* α-Al2O3 (R-3c), C_Al-C_Al pair, in its lowest form at each charge: DD-r²SCAN (remark: the supercell may bias an open shell's anisotropy; not checked against measurements) change in formation energy per unit tensile biaxial strain in the (001) plane for charge state +4 with the Fermi level at the valence band maximum 358 meV/%, minimum ∂E_form/∂ε over orientations, uniaxial tension along [100] with lateral relaxation, charge state +4, Fermi level at Ev 94 meV/%, strain coefficient of the formation energy (tension positive) for uniaxial loading along [100] with free lateral relaxation, most positive over orientations, charge +4, Fermi level at EV 147 meV/%
* monoclinic HfO2 (P21/c), Mn_Hf defect, in its lowest form at each charge: DFT-HSE06 (remark: the supercell may bias an open shell's anisotropy; not checked against measurements) change in formation energy per unit tensile biaxial strain in the (001) plane for charge state -1 with the Fermi level at the valence band maximum 11 meV/%, strain sensitivity of the charged-state formation energy at the VBM, q = -1, uniaxial tensile stress along [100], signed per unit tensile strain -36 meV/%